Computed values

Within r2SCAN, orthorhombic Pd1 Ta6 V2 (space group Immm) is found to have an average distance from V to its 8 nearest neighbors of 2.746 Å.